Computed values

compound  space group  case  functional  remark  result  lab value
zinc-blende AlAs  F-43m  -  r²SCAN  -  harmonic mean of the directional hole effective masses 0.268 m_0  -
vacancy-ordered double perovskite Cs<sub>2</sub>SnCl<sub>6</sub>  -  +1% biaxial strain in the (001) plane, other dimensions held  LDA  doubtful  harmonic mean of the directional hole effective masses 1.834 m_0  -
zinc-blende ZnS  -  +1% uniaxial strain along [110]  PBE+D4+U  -  harmonic mean of the directional hole effective masses 0.405 m_0; elastic strain energy 0.469 meV/atom; uniaxial stress (tension positive) 0.930 GPa  unstrained ZnS (zincblende, F-43m): hole mass 0.59 m_e (300 K)
NaLi2Sb  Fm-3m  -  LDA  -  harmonic mean of the directional hole effective masses 0.238 m_0  -
GaInN2  I-42d  -  rev-vdW-DF2  doubtful: the gap is so narrow that the bands may be inverted  harmonic mean of the directional hole effective masses 0.089 m_0  -
CdPb3F8  Pm-3m  -  GGA-PBE  -  harmonic mean of the directional hole effective masses 2.444 m_0; G<sub>H</sub> 21.54 GPa; polycrystalline Young's modulus (Hill) 58.81 GPa; maximum zone-centre vibrational frequency of the computational cell 331.4 1/cm; mixing enthalpy with respect to Fm-3m PbF<sub>2</sub> and Fm-3m CdF<sub>2</sub> 11.07 meV/atom; Voigt-Reuss-Hill Poisson ratio ν<sub>VRH</sub> 0.365  -
ordered In<sub>0.5</sub>Al<sub>0.5</sub>P  P-4m2  +1.6% biaxial strain in the (100) plane  PBE+D3(BJ)  -  harmonic mean of the directional hole effective masses 0.255 m_0; elastic strain energy 5.418 meV/atom; average in-plane normal stress (+ tensile, − compressive) 2.318 GPa  -
BaAgTeF  P4/nmm  -  GGA-PBEsol  -  harmonic mean of the directional hole effective masses 0.447 m_0; G<sub>H</sub> 18.02 GPa; polycrystalline Young's modulus (Hill) 48.14 GPa; elastic stiffness c11 93.50 GPa; elastic stiffness c12 29.17 GPa  -
ordered Ga<sub>0.5</sub>Al<sub>0.5</sub>P  P-4m2  +2% biaxial strain in the (001) plane  WC  -  harmonic mean of the directional hole effective masses 0.297 m_0; elastic strain energy 6.459 meV/atom; average in-plane normal stress (+ tensile, − compressive) 2.454 GPa  -
BeZnS<sub>2</sub>  P-4m2  -  SCAN  -  harmonic mean of the directional hole effective masses 0.458 m_0  -
TiSiC2  R3m  -  GGA-PBE  -  harmonic mean of the directional hole effective masses 1.429 m_0; G<sub>H</sub> 68.51 GPa; polycrystalline Young's modulus (Hill) 182.4 GPa; elastic stiffness c11 336.9 GPa; elastic stiffness c12 103.6 GPa  -
rock-salt SrSe  -  -  LDA  -  harmonic mean of the directional hole effective masses 0.383 m_0  -
B1 BaTe  -  +2% biaxial strain in the (110) plane, other dimensions held  mBJ  -  harmonic mean of the directional hole effective masses 0.499 m_0  -
α-NaCoO<sub>2</sub>  -  -  mBJ  -  harmonic mean of the directional hole effective masses 3.617 m_0  -
ordered MgTe<sub>0.5</sub>Se<sub>0.5</sub>  Cm  -  GLLB-SC  -  harmonic mean of the directional hole effective masses 0.683 m_0  -
CdCO<sub>3</sub>  R-3c  on the lattice of ZnCO3  GGA-PBE  -  harmonic mean of the directional hole effective masses 1.407 m_0  -